First-principles data

| compound | space group | system | functional | DOS near EF (about ±0.2 eV) [states/eV per atom] |
|---|---|---|---|---|
| rhombohedral BaScB2O6 | R-3 | -2% [1-100] uniaxial strain | DFT-LDA | 0.494 |